Calculated properties

1. interstitial H in amorphous In-Ga oxide (In:Ga = 1:5), 180-atom sample no. 2: r2SCAN + transition-state theory (remark: a learned potential made the glass; the activation energy is too high, to judge by measurements) log₁₀(D₀ / cm² s⁻¹) for charge state +1, 100–400 °C -1.7